Simulation summary

HSE06 run on C on Si's site near the interface of SiO2 on the polar faces of 4H-SiC (model 3), 1.7 Å into the amorphous SiO2 from interface 1, the Si face, (0001), of 4H-SiC against SiO2, at a site bonded to 4 O, Fermi level at the VBM of 4H-SiC, against graphite and Si (remark: one site in one model; not checked against measurements) finished: E_form(q = 0) = 6.03 eV, E_form(q = -1) = 10.37 eV, E_form(q = -2) = 12.69 eV
RPBE//rev-vdW-DF2 run on MoHCp2Cl adsorbed on Mo(110) (remark: the same calculation in rev-vdW-DF2 missed its lab check; an adsorbate's ring lies on the surface, and has nearly left its metal; some starts fell apart, so it may be short-lived) finished: formation energy relative to Mo(s), CH₄(g), HCl(g) and H₂(g) = 10.19 eV
rev-vdW-DF2 run on adsorbed CH₂CH₂I on Ir(111) with preadsorbed CH₂CHCH₂ at 2.9 per nm², in-plane cell area 1.03 nm² (remark: this method missed its lab check on clean surfaces; the layer rearranges into a higher form than its reference, and a lower one may exist) finished: formation energy referenced to gas-phase CH₄, HI and H₂ = 0.95 eV, change in E_ads with respect to the pristine surface (positive = less strongly bound) = 0.54 eV
optB88-vdW//rev-vdW-DF2 run on cyclo-CH(SiI)CHCHCHCH/CoSi₂(110) (Co/Si termination) (remark: the same calculation in rev-vdW-DF2 missed its lab check) finished: formation energy (gas-phase reference states: HI, SiH₄, CH₄, H₂) = 3.59 eV
r2SCAN+rVV10//rev-vdW-DF2 run on CHNH2 adsorbed on Al/Cu-terminated θ-CuAl2(101) (remark: the same calculation in rev-vdW-DF2 missed its lab check) finished: formation energy referenced to gas-phase CH₄, NH₃ and H₂ = 1.43 eV